{"formula": "BiSbSe3", "case": "ultrathin sheet, -1% biaxial strain in its plane", "xc": "DFT-r2SCAN", "remark": "doubtful", "EA [eV]": 4.8}
{"formula": "Sb2Ge3O9", "case": "ultrathin sheet, +0.5% uniaxial strain in its plane, at right angles to a shortest lattice vector", "xc": "LAK", "EA [eV]": 1.8}
{"formula": "tin disulfide", "case": "ultrathin sheet, +3% biaxial strain in its plane", "xc": "DFT-PBEsol", "EA [eV]": 5.5}
{"formula": "SnSSe", "case": "sheet", "xc": "DFT-PBE", "remark": "doubtful", "EA [eV]": 5.2}
{"formula": "ordered CdSe0.5S0.5", "case": "ultrathin sheet", "xc": "rev-vdW-DF2", "EA [eV]": 4.8}
{"formula": "CuGaBr4", "case": "sheet, +2% biaxial strain in its plane", "xc": "DFT-PBEsol", "EA [eV]": 4.7}
{"formula": "Li4OI2", "case": "ultrathin sheet, +1.5% biaxial strain in its plane", "xc": "DFT (LDA)", "EA [eV]": 2.0}
{"formula": "WSe2", "case": "sheet", "xc": "DFT-PBEsol", "EA [eV]": 3.5}
{"formula": "ordered In0.5Ga0.5Se", "case": "ultrathin sheet, -0.75% biaxial strain in its plane", "xc": "rev-vdW-DF2", "remark": "doubtful", "EA [eV]": 4.7}
{"formula": "indium monoselenide", "case": "ultrathin sheet", "xc": "RPBE", "EA [eV]": 3.7}
{"formula": "GeSSe", "case": "ultrathin sheet", "xc": "DFT-PBEsol", "remark": "doubtful", "EA [eV]": 5.6}
{"formula": "VW2S3Se3", "case": "sheet", "xc": "DFT-r2SCAN", "remark": "doubtful", "EA [eV]": 5.7}
{"formula": "GeAsSe", "case": "ultrathin sheet, +1% uniaxial strain in its plane, at right angles to a shortest lattice vector", "xc": "DFT-PBEsol", "EA [eV]": 4.0}
{"formula": "GeSe", "case": "sheet, +1.5% biaxial strain in its plane", "xc": "DFT-HSE06", "EA [eV]": 3.2}
{"formula": "InS", "case": "sheet, +1.2% uniaxial strain along a shortest lattice vector", "xc": "PBE+D3(BJ)+SOC", "EA [eV]": 4.4}
{"formula": "BiSbSe2Te", "case": "ultrathin sheet", "xc": "DFT-PBEsol", "EA [eV]": 4.8}